According to r²SCAN-D4//PBE0-D3(BJ), the gas-phase reaction Nb(NH2)5 → Nb(NH2)4 + NH2 (remark: not checked against measurements) has a BDE at 298 K of 274.0 kJ/mol.
According to rev-vdW-DF2, the decomposition of surface-bound C₂H₂ to surface-bound CHC and hydrogen adatom on Ru(101̄5) (remark: this method missed its lab check) has a barrier height from the adsorbed reactant to the transition state of 0.15 eV and a transition-state level on the energy profile, with the gas-phase reactant as zero of -3.18 eV.
At the r2SCAN level, wurtzite-structure Al₀.₇₅Sc₀.₂₅N with 16.7% of its cation sites occupied by Y ((0001) film, -1% biaxial strain, one Al₂₈Sc₁₂Y₈N₄₈ SQS, lowest-barrier unconstrained switching path found, 48 f.u.) (remark: not checked against measurements) shows a barrier height for polarization switching of 47.4 meV per formula unit.
At the harmonic transition-state theory on r²SCAN+rVV10//rev-vdW-DF2 level, Al(CH₃)₂I* dissociation into Al(CH₃)I* and CH₃* on Mo(321) (remark: the same calculation in rev-vdW-DF2 missed its lab check on barriers; the saddle is mainly another motion than the bond's breaking; a reactant or product has no intact minimum; further bonds break past the saddle) shows a log₁₀ of the forward rate constant kf (s⁻¹) at 200 °C of 12.2, a log₁₀ of the forward rate constant kf (s⁻¹) at 300 °C of 12.3, a log₁₀ of the forward rate constant kf (s⁻¹) at 400 °C of 12.4 and a log10 γ at 300 °C, γ = reaction probability per gas-surface collision of 0.0.